Computed values

Ag4CuZn5(101) (space group P4/mmm, no. 123), thickness t = 11.5 Å
functional: DFT (PBEsol)
remark: doubtful: the cells may differ in a second way, such as a distortion that only some of them made, so their differences needn't come from the stated change
surface formation energy: 1.3 J m-2

Ti3VC2N2 (space group Cm, no. 8)
functional: BEEF-vdW
mean density of states in a window of roughly ±0.2 eV centred on EF: 0.440 states/eV per atom